Simulation summary

Formula	Space group	System	Method	Remark	Result	experiment
In2CdSiAs4	I-42m, no. 121	at 600 kelvin	r2SCAN+rVV10	-	phonon thermal conductivity along the a axis 3.9 W/(m·K); κ_lat (b axis) 3.9 W/(m·K); κ_ph ∥ c 3.5 W/(m·K)	-
calcite-type GaBO3	R-3c, no. 167	-	r²SCAN	-	hole effective mass in the Fröhlich model 2.3 m0; Fröhlich-model mass m* of conduction electrons 0.63 m0	-
GaScBa2S5	Cmc2_1, no. 36	-	r²SCAN	signs depend on the cell's orientation	second-order NLO tensor element d31 -7.94 pm/V; second-order NLO tensor element d32 4.81 pm/V; second-order NLO tensor element d33 3.61 pm/V	-
In2Ba3O5Se	P4/mmm, no. 123	p-type carriers	HSE06 with spin–orbit coupling	-	(PF/τ)_max (300 K) 4.8 ×10¹⁰ W/(m K² s); (PF/τ)_max (600 K) 17 ×10¹⁰ W/(m K² s); (PF/τ)_max (900 K) 30 ×10¹⁰ W/(m K² s)	-
TiHfBa2O6	P4mm, no. 99	p-type carriers	r2SCAN with spin–orbit coupling	-	thermoelectric power at 300 K and a carrier density of 1e+18 cm⁻³ 646 μV/K; thermoelectric power at 300 K and a carrier density of 1e+19 cm⁻³ 448 μV/K; thermoelectric power at 300 K and a carrier density of 1e+20 cm⁻³ 254 μV/K; thermoelectric power at 300 K and a carrier density of 1e+21 cm⁻³ 79 μV/K	-
BaP10	Cmc2_1, no. 36	p-type carriers	r2SCAN with spin–orbit coupling	-	(PF/τ)_max (300 K) 9.1 ×10¹⁰ W/(m K² s); (PF/τ)_max (600 K) 17 ×10¹⁰ W/(m K² s); (PF/τ)_max (900 K) 22 ×10¹⁰ W/(m K² s)	-
Mn2FeC6N6	P-31m, no. 162	-	r²SCAN	-	one-dimensional rms displacement of Mn atoms at 298 K 0.096 angstrom; one-dimensional rms displacement of Fe atoms at 298 K 0.078 angstrom; one-dimensional rms displacement of C atoms at 298 K 0.095 angstrom; one-dimensional rms displacement of N atoms at 298 K 0.115 angstrom	-
ZnLi2GeO4	Pc, no. 7	-	r²SCAN	-	rms vibrational amplitude of Ge in the a direction at 298 K 0.073 angstrom; root-mean-square displacement of germanium atoms along b at 298 K 0.068 angstrom; u_rms of Ge along c at 298 K 0.073 angstrom; rms vibrational amplitude of O in the a direction at 298 K 0.086 angstrom; root-mean-square displacement of oxygen atoms along b at 298 K 0.083 angstrom; u_rms of O along c at 298 K 0.086 angstrom	-
NbCuN2	R-3m, no. 166	-	r²SCAN	-	volume 12.4 A^3/atom	-
BAsO3	P2_1/c, no. 14	-	r2SCAN+rVV10 and r2SCAN	-	frequency of the strongest IR mode 1231 1/cm; maximum IR mode intensity 1313 km/mol; total integrated IR intensity 4626 km/mol; maximum polar-mode LO frequency ω_LO 1414 1/cm	-
Ca2BaP2	P-3m1, no. 164	-	r2SCAN+rVV10	-	u_rms of Ba along c at 298 K 0.104 angstrom; u_rms,⊥c(Ba, 298 K) 0.109 angstrom; u_rms of Ca along c at 298 K 0.105 angstrom; u_rms,⊥c(Ca, 298 K) 0.103 angstrom; u_rms of P along c at 298 K 0.104 angstrom; u_rms,⊥c(P, 298 K) 0.100 angstrom	-
AgCa2SbS4	Fmm2, no. 42	-	r²SCAN	has imaginary modes	softest phonon mode frequency (negative if unstable) -33 1/cm; highest phonon frequency ω_max 327 1/cm; highest zone-centre LO frequency 324 1/cm	-
CdCu2GeSe2S2	Fmm2, no. 42	-	r²SCAN	-	Fröhlich coupling constant α for electrons 0.175; polaronic binding energy of a conduction electron 4.7 meV; electron polaron effective mass 0.10 m0; Fröhlich α (holes) 0.501; hole-polaron binding energy E_b 13 meV; average LO phonon energy 27 meV	-
AgMgSb	F-43m, no. 216	n-type conduction	HSE06 with spin–orbit coupling	-	thermoelectric power at 900 K and a carrier density of 1e+18 cm⁻³ -1 μV/K; thermoelectric power at 900 K and a carrier density of 1e+19 cm⁻³ -2 μV/K; thermoelectric power at 900 K and a carrier density of 1e+20 cm⁻³ -3 μV/K; thermoelectric power at 900 K and a carrier density of 1e+21 cm⁻³ -20 μV/K	-
BiAl2P	I-42d, no. 122	-	r2SCAN+rVV10	without LO-TO splitting	highest-frequency Γ mode without LO–TO splitting 420 1/cm	-
MnOSe	Pnma, no. 62	-	r2SCAN+rVV10	may be too low, without LO-TO splitting	highest phonon frequency ω_max 587 1/cm	-
BaIn2P4O14	C2/c, no. 15	-	r²SCAN	-	maximum polar-mode LO frequency ω_LO 1243 1/cm	-
Zr3Li14K2O14	Immm, no. 71	at 300 kelvin	r²SCAN	-	third-order anharmonic force in classically sampled thermal configurations as a percent of the harmonic force 18; percentage share of four-phonon interactions in the scattering of heat-conducting phonons 13; wave-like tunneling share of κ_L in percent 27	-
ZrScAgS4	Imma, no. 74	at 300 kelvin	r²SCAN	-	a-axis lattice thermal conductivity of a single 100 nm grain 1.8 W/(m·K); b-axis κ_ph within one 100 nm crystallite 1.6 W/(m·K); κ_L ∥ c (within one 100 nm grain) 1.4 W/(m·K)	-
olivine-type EuNaGeO4	-	-	r²SCAN	-	one-dimensional rms displacement of Na atoms at 0 K 0.064 angstrom; one-dimensional rms displacement of Eu atoms at 0 K 0.033 angstrom; one-dimensional rms displacement of Ge atoms at 0 K 0.037 angstrom; one-dimensional rms displacement of O atoms at 0 K 0.059 angstrom	-
D022 Al3Ta	I4/mmm, no. 139	n-type conduction	HSE06 with spin–orbit coupling	-	thermoelectric power at 300 K and a carrier density of 1e+18 cm⁻³ -16 μV/K; thermoelectric power at 300 K and a carrier density of 1e+19 cm⁻³ -16 μV/K; thermoelectric power at 300 K and a carrier density of 1e+20 cm⁻³ -18 μV/K; thermoelectric power at 300 K and a carrier density of 1e+21 cm⁻³ -9 μV/K	-
Mg2PO5H	Pnma, no. 62	-	r²SCAN	-	highest phonon frequency ω_max 3730 1/cm; highest zone-centre LO frequency 3730 1/cm; arithmetic mean of the phonon frequencies 612 1/cm; first-moment Debye temperature 1174 K; max. phononic bandgap width 2486 1/cm; zero-point vibrational energy 113.8 meV per atom	-
GeSi2S6	C2/c, no. 15	-	r²SCAN	-	highest phonon frequency ω_max 586 1/cm; highest zone-centre LO frequency 585 1/cm; arithmetic mean of the phonon frequencies 276 1/cm; first-moment Debye temperature 529 K; max. phononic bandgap width 67 1/cm; zero-point vibrational energy 51.3 meV per atom	-
WTl2O4	P-3m1, no. 164	-	HSE06	-	ε_∞ 3.83; RI 1.96; optical anisotropy Δn 0.011; normal-incidence reflectance below the band gap 0.105; α_e 16.2 Å³ per formula unit	WTl2O4 (phase not stated): refractive index = 2.08 (at 589 nm)